amorphous mixed oxide of indium, gallium and zinc in the atomic proportions 4:2:3, O atom (bonded to 1 In and 2 Ga; 1.68 Å from the defect) at interstitial H (charge +1; as a hydroxyl; nearest metals Zn at 2.3 Å, Zn at 2.4 Å, In at 2.7 Å, In at 2.8 Å and Ga at 2.9 Å) / r2SCAN meta-GGA (remark: such values missed their lab check; a learned potential made the glass; the structure isn't a minimum in HSE06; includes a lasting rearrangement of the glass) / C_Q(¹⁷O) -4.24 MHz / EFG asymmetry parameter η 0.87
cluster of 6 Co atoms on the bare monoclinic HfO₂(-111) surface, energetically preferred 3D or upright adsorption geometry / r2SCAN+rVV10 / minimum Co–Co distance within the cluster 2.23 Å / shortest distance to a surface O atom 1.92 Å / cluster charge by Bader (QTAIM) partitioning 0.60 e / Hirshfeld net spin population N↑ − N↓ of the cluster 12.1 μB / E_adh (vs. isolated cluster at its as-adsorbed geometry, positive if bound) 7.44 eV